Calculated properties

Compound & Symmetry & System & Functional & Remark & Result \\
\hline
SrZnOTe & P6₃mc & temperature: 300 K & r2SCAN & - & lattice heat conductivity 4.7 W m⁻¹ K⁻¹; κ_L (isotopically pure) 4.8 W m⁻¹ K⁻¹; κ_ph with boundary scattering for 100 nm grains 3.2 W m⁻¹ K⁻¹; lattice thermal diffusivity 2.9 mm²/s; volumetric specific heat at constant volume 1.62 MJ/(m³ K); anharmonic phonon linewidth as a percentage of phonon frequency (weighted by heat capacity) 1.5 \\
Cu2CdSiSe2S2 & Fmm2 & at 600 K & r2SCAN & - & lattice thermal conductivity along the a axis 1.5 W m⁻¹ K⁻¹; κ_ph ∥ b 1.7 W m⁻¹ K⁻¹; lattice thermal conductivity along [001] 1.3 W m⁻¹ K⁻¹ \\
GaRhSe₃ & Pnma & temperature: 300 K & r2SCAN+rVV10 & - & lattice heat conductivity 10 W m⁻¹ K⁻¹; κ_L (isotopically pure) 11 W m⁻¹ K⁻¹; κ_ph with boundary scattering for 100 nm grains 5.6 W m⁻¹ K⁻¹; lattice thermal diffusivity 6.3 mm²/s; volumetric specific heat at constant volume 1.65 MJ/(m³ K); anharmonic phonon linewidth as a percentage of phonon frequency (weighted by heat capacity) 0.58 \\
cubic perovskite KNiF₃ & - & temperature: 300 K & r2SCAN+U & - & lattice heat conductivity 4.7 W m⁻¹ K⁻¹; κ_L (isotopically pure) 4.7 W m⁻¹ K⁻¹; κ_ph with boundary scattering for 100 nm grains 4.0 W m⁻¹ K⁻¹; lattice thermal diffusivity 1.6 mm²/s; volumetric specific heat at constant volume 2.83 MJ/(m³ K); anharmonic phonon linewidth as a percentage of phonon frequency (weighted by heat capacity) 3.4 \\
CaLaAl₃O₇ & Cmm2 & temperature: 300 K & r2SCAN & - & lattice heat conductivity 2.2 W m⁻¹ K⁻¹; κ_L (isotopically pure) 2.2 W m⁻¹ K⁻¹; κ_ph with boundary scattering for 100 nm grains 1.9 W m⁻¹ K⁻¹; lattice thermal diffusivity 0.96 mm²/s; volumetric specific heat at constant volume 2.25 MJ/(m³ K); anharmonic phonon linewidth as a percentage of phonon frequency (weighted by heat capacity) 4.4 \\
AlTaO₄ & I4₁md & temperature: 600 K & r2SCAN & - & lattice heat conductivity 5.0 W m⁻¹ K⁻¹; κ_L (isotopically pure) 5.0 W m⁻¹ K⁻¹; κ_ph with boundary scattering for 100 nm grains 3.8 W m⁻¹ K⁻¹; lattice thermal diffusivity 1.4 mm²/s; volumetric specific heat at constant volume 3.64 MJ/(m³ K); anharmonic phonon linewidth as a percentage of phonon frequency (weighted by heat capacity) 4.6 \\
spinel MgFe₂O₄ & - & temperature: 600 K & r2SCAN+U & - & lattice heat conductivity 9.5 W m⁻¹ K⁻¹; κ_L (isotopically pure) 9.5 W m⁻¹ K⁻¹; κ_ph with boundary scattering for 100 nm grains 5.8 W m⁻¹ K⁻¹; lattice thermal diffusivity 2.7 mm²/s; volumetric specific heat at constant volume 3.54 MJ/(m³ K); anharmonic phonon linewidth as a percentage of phonon frequency (weighted by heat capacity) 4.0 \\
alpha-Ta₅Si₃ & - & temperature: 600 K & r2SCAN & metallic, and in good metals electrons carry most of the heat; by r2SCAN, their part is 9.9 W/(m K) at 300 K; the lattice part leaves out scattering by electrons, so may be too high & lattice heat conductivity 15 W m⁻¹ K⁻¹; κ_L (isotopically pure) 15 W m⁻¹ K⁻¹; κ_ph with boundary scattering for 100 nm grains 8.4 W m⁻¹ K⁻¹; lattice thermal diffusivity 6.0 mm²/s; volumetric specific heat at constant volume 2.54 MJ/(m³ K); anharmonic phonon linewidth as a percentage of phonon frequency (weighted by heat capacity) 0.68 \\
AgMg₂GaS₄ & I4̄2m & temperature: 600 K & r2SCAN & - & lattice thermal conductivity along the a axis 1.7 W m⁻¹ K⁻¹; κ_ph ∥ b 1.7 W m⁻¹ K⁻¹; lattice thermal conductivity along [001] 1.4 W m⁻¹ K⁻¹ \\
CaSn₂O₃ & Pnma & temperature: 600 K & r2SCAN+rVV10 & - & lattice thermal conductivity along the a axis 4.8 W m⁻¹ K⁻¹; κ_ph ∥ b 1.2 W m⁻¹ K⁻¹; lattice thermal conductivity along [001] 2.6 W m⁻¹ K⁻¹ \\
zircon-type SmAsO₄ & - & temperature: 600 K & r2SCAN & - & lattice thermal conductivity along the a axis 4.9 W m⁻¹ K⁻¹; κ_ph ∥ b 4.9 W m⁻¹ K⁻¹; lattice thermal conductivity along [001] 6.3 W m⁻¹ K⁻¹ \\
Nb3Si2 & P4/mbm & at 600 K & r2SCAN & metallic, and in good metals electrons carry most of the heat; by r2SCAN, their part is 16 W/(m K) at 300 K; the lattice part leaves out scattering by electrons, so may be too high & lattice heat conductivity 9.4 W m⁻¹ K⁻¹; κ_L (isotopically pure) 9.5 W m⁻¹ K⁻¹; κ_ph with boundary scattering for 100 nm grains 6.6 W m⁻¹ K⁻¹; lattice thermal diffusivity 3.7 mm²/s; volumetric specific heat at constant volume 2.52 MJ/(m³ K); anharmonic phonon linewidth as a percentage of phonon frequency (weighted by heat capacity) 0.93 \\